DFT results

Formula  Space group  System  Method  Remark  Surface energy [J/m2]
Zr-Co-Ag compound Zr₄CoAg  P4/mmm, #123  (110) surface plane, 9.0-Å-thick slab  DFT (PBEsol)  -  1.80
Hf$_2$N$_4$VZr(11$\bar{2}$0) surface  R3m  6.3 Å thick film  hybrid DFT (HSE06)  doubtful: it includes the strain energy of another functional's geometry  2.56
CuIn$_2$Sb$_2$(001) surface  P2$_1$/c  11.2 Å thick film  hybrid DFT (HSE06)  doubtful: it includes the strain energy of another functional's geometry  0.36
Sc3GeN  P4/mbm  (100) surface, 12.2 Å film  hybrid DFT (HSE06)  doubtful: it includes the strain energy of another functional's geometry  1.35
CrMoW(100) surface  P4/nmm  7.6 Å thick film  hybrid DFT (HSE06)  doubtful: it includes the strain energy of another functional's geometry  3.85
MoPd$_2$Si$_3$(110) surface  Pmc2$_1$  9.6 Å thick film  DFT (PBEsol)  -  2.06
CdHg4S2Se3  I-4m2  (100) surface, 6.4 Å film  PET-OMat-S (machine-learned potential)  -  0.20
SSc$_3$Se$_2$(100) surface  Immm  3.7 Å thick film  hybrid DFT (HSE06)  doubtful: it includes the strain energy of another functional's geometry  0.83
Ti4WCo3  P4/mmm  (110) surface, 4.3 Å film  EAM (force field)  -  1.76
GeTe$_2$Y$_3$(100) surface  Immm  8.4 Å thick film  DFT (LDA)  doubtful: it includes the strain energy of another functional's geometry  1.19
N$_4$Nb$_2$WZr(11$\bar{2}$0) surface  P3m1  7.4 Å thick film  hybrid DFT (HSE06)  doubtful: it includes the strain energy of another functional's geometry  2.33
BaMg2Au  R3m  (11-20) surface, 4.8 Å film  r2SCAN+SOC  doubtful: it includes the strain energy of another functional's geometry  0.58